{"compound": "CaSn2Se3", "space_group": "Immm", "system": "positive charge carriers (holes)", "method": "HSE06+SOC", "peak thermoelectric power factor per relaxation time at 300 K for a thermopower magnitude of 100 μV/K or more [×10¹⁰ W/(m K² s)]": 4.0, "peak thermoelectric power factor per relaxation time at 600 K for a thermopower magnitude of 100 μV/K or more [×10¹⁰ W/(m K² s)]": 16}
{"compound": "barium cyanate", "space_group": "R-3c", "system": "positive charge carriers (holes)", "method": "r2SCAN+SOC", "remark": "The holes are so heavy that they may hop rather than move in bands, which the calculation assumes", "thermopower at 900 K for a doping level of 1e+18 cm⁻³ [μV/K]": 868, "thermopower at 900 K for a doping level of 1e+19 cm⁻³ [μV/K]": 670, "thermopower at 900 K for a doping level of 1e+20 cm⁻³ [μV/K]": 472, "thermopower at 900 K for a doping level of 1e+21 cm⁻³ [μV/K]": 273}
{"compound": "CuMg2V2O8", "space_group": "P2_1/c", "method": "r2SCAN", "Cu root mean square displacement (1D RMSD) at 298 K [Å]": 0.078, "Mg root mean square displacement (1D RMSD) at 298 K [Å]": 0.077, "V root mean square displacement (1D RMSD) at 298 K [Å]": 0.064, "O root mean square displacement (1D RMSD) at 298 K [Å]": 0.083}
{"compound": "MnGeO4", "space_group": "Cmmm", "method": "r2SCAN+U and HSE06", "maximum polar-mode LO frequency ω_LO [cm⁻¹]": 826}
{"compound": "CuBeGaSe3", "space_group": "Cm", "method": "r2SCAN", "dimensionless Fröhlich coupling strength for electrons": 0.235, "polaron binding energy for electrons [meV]": 9.0, "polaronic electron mass [m_e]": 0.17, "hole Fröhlich parameter α_h": 0.657, "E_bind of the hole polaron [meV]": 26, "mean polar LO phonon energy [meV]": 38}
{"compound": "Ba3Ta6Si4O26", "space_group": "P-62m", "method": "r2SCAN", "Ba root mean square displacement (1D RMSD) at 0 K [Å]": 0.038, "Ta root mean square displacement (1D RMSD) at 0 K [Å]": 0.027, "Si root mean square displacement (1D RMSD) at 0 K [Å]": 0.039, "O root mean square displacement (1D RMSD) at 0 K [Å]": 0.058}
{"compound": "Sr4Ta2O9", "space_group": "P6_3/m", "system": "n-type carriers", "method": "r2SCAN+SOC", "thermopower at 900 K for a doping level of 1e+18 cm⁻³ [μV/K]": -696, "thermopower at 900 K for a doping level of 1e+19 cm⁻³ [μV/K]": -498, "thermopower at 900 K for a doping level of 1e+20 cm⁻³ [μV/K]": -303, "thermopower at 900 K for a doping level of 1e+21 cm⁻³ [μV/K]": -125}
{"compound": "ScPdGa", "space_group": "Pnma", "method": "r2SCAN", "remark": "without LO-TO splitting", "highest Γ-point phonon frequency [cm⁻¹]": 265}
{"compound": "SrMoF6", "space_group": "P-1", "method": "r2SCAN+U", "Sr phonon band center [cm⁻¹]": 101, "Mo phonon band center [cm⁻¹]": 257, "F phonon band center [cm⁻¹]": 296}
{"compound": "Rb2KScF6", "space_group": "I4/m", "system": "electrons", "method": "HSE06+SOC", "thermopower at 600 K for a doping level of 1e+18 cm⁻³ [μV/K]": -510, "thermopower at 600 K for a doping level of 1e+19 cm⁻³ [μV/K]": -315, "thermopower at 600 K for a doping level of 1e+20 cm⁻³ [μV/K]": -146}
{"compound": "alumotantite (aluminum orthotantalate)", "method": "r2SCAN", "mean linear CTE at 300 K [×10⁻⁶ K⁻¹]": 4.5, "mean CLTE, 300 K to 1000 K [×10⁻⁶ K⁻¹]": 6.0, "mean linear CTE at 300 K (full QHA) [×10⁻⁶ K⁻¹]": 4.6, "mean Gruneisen coefficient γ(300 K)": 1.21, "thermal pressure slope α_V·K_T at 300 K [MPa/K]": 3.5, "ΔV_ZP/V_static [% of volume]": 0.69}
{"compound": "chalcopyrite silver aluminum ditelluride", "system": "Ag 3d XPS peak, reference: silver, in space group 225", "method": "r2SCAN", "binding energy relative to the valence band maximum [eV]": 367.85, "shift in binding energy [eV]": -0.45, "initial-state shift [eV]": -1.27, "final-state screening contribution to the chemical shift [eV]": 0.82}